DFT results

Q: What does PBEsol give for rhombohedral PdAu2AgIn2 (R3m, no. 160)?
A: The average volume per atom is 20.8 Å^3/atom.